DFT results

formula; case; theory; remark; result
aqueous cleavage of the Si-Si bond of SiH(NH2)2-SiH3 (a cluster model of silicon-rich nitride) by OH⁻; 3 extra explicit H2O, [etchant] = 1 M, associative pathway; DLPNO-CCSD(T)/CBS//B3LYP-D4 plus ωB97M-V/SMD solvation; this method missed its lab check; "Gibbs free energy of association of the separated reactants into the reactant complex at 25 °C 35.4 kJ/mol; Gibbs free energy of the first transition state (Si-O bond formation) relative to the separated reactants at 25 °C 48.8 kJ/mol; free energy of intermediate 1 (adduct) at 25 °C with respect to the separated reactants 19.8 kJ/mol; G_rel of the second TS (Si–Si bond rupture, 25 °C, zero at the isolated reactants) 28.9 kJ/mol; Gibbs free energy of the second intermediate (bond cleaved, new group on the central atom) relative to the separated reactants at 25 °C -7.1 kJ/mol; Gibbs free energy of TS3 (H transfer) relative to the separated reactants at 25 °C 2.3 kJ/mol"
gaseous Zr(NMe2); name: (dimethylamido)zirconium; r²SCAN-D4//ωB97X-D3(BJ); a ground state's spin is unsure; quartet–doublet electronic energy gap (E_Q − E_D) -0.06 eV